Compound; Symmetry; Method; Formation energy [eV/atom]; experimental value
rhombohedral Al3VHfSc; R3m, No. 160; r2SCAN meta-GGA; -0.46; -
orthorhombic GaScO3; Pna21, No. 33; r2SCAN meta-GGA; -2.95; -
ZnSbSe2S; P-3m1; r2SCAN+rVV10; -0.39; -
ilmenite cadmium metatitanate; R-3, No. 148; HSE06 hybrid DFT; -2.39; formation enthalpy -1186.6 kJ/mol, or -2.4597 eV/atom (hexagonal, 298 K)
cubic Au3Er3Sb4; I-43d, No. 220; r2SCAN meta-GGA; -0.90; -
tetragonal PtCa; P4/mmm, No. 123; r2SCAN meta-GGA; -0.92; -
Mg9In14GeS32; P1; r2SCAN meta-GGA; -1.03; -
Sc7In2B10Bi; P3m1; r2SCAN meta-GGA; -0.73; -